Simulation summary

Compound & Symmetry & Method & Result \\
\hline
Au$_3$Ba$_2$Mg$_6$ & P$\bar{6}$2m & DFT-r2SCAN & width of the hyperbolic region 0.00 eV; ⟨ε$_2$^inter⟩ (800–2500 nm) 45 \\
palmierite-type lead(II) orthovanadate & - & r2SCAN + SOC & spin-splitting energy ΔE (VB) 0.00 meV; valence-band spin-splitting coefficient α 0.00 eV Å; conduction-band spin splitting 0.00 meV; spin-splitting parameter α of the conduction band 0.00 eV Å \\
Cu$_2$HgSSe$_3$Sn & Cm & DFT-r2SCAN & C11 97.7 GPa; C12 34.2 GPa; C13 53.9 GPa; C22 102 GPa; C23 53.3 GPa; C33 79.8 GPa \\
In$_7$Mg$_4$Zn & P$\bar{3}$m1 & DFT-r2SCAN & L* (CIELAB colour) 94; colour parameter a* 0.00; CIE b* -1; C* 1 \\